{"compound": "amorphous In-Ga-Zn-O (In:Ga:Zn = 1:2:1)", "system": "Ga atom (bonded to 5 O; to 4 O without the defect; 3.84 Å from the defect) at an O vacancy with one H 3.5 Å away (charge -1; as H on metal; the missing O was bonded to 1 In and 2 Ga; the metals nearest to the vacant site are In at 1.5 Å, Ga at 1.7 Å, In at 2.6 Å, Ga at 2.9 Å and Ga at 3.2 Å)", "method": "r2SCAN", "remark": "such values missed their lab check; a learned potential made the glass; metals trap two of the electrons, and in HSE06 such forms are almost never as stable as charge +1; the sign means little, as η is near 1", "quadrupole coupling C_Q of ⁷¹Ga [MHz]": -11.4, "field-gradient asymmetry η": 1}
{"compound": "amorphous Ga2O3", "system": "Ga atom (bonded to 4 O and 1 H; to 5 O without the defect; 1.92 Å from the defect) at an O vacancy holding two H (charge +2; as one H on metal and a hydroxyl; the missing O was bonded to 3 Ga; nearest metals Ga at 1.7 Å, Ga at 2.1 Å, Ga at 2.9 Å, Ga at 3.3 Å and Ga at 3.4 Å)", "method": "LAK on r2SCAN geometries", "remark": "such values missed their lab check; a learned potential made the glass", "quadrupole coupling C_Q of ⁷¹Ga [MHz]": 28.5}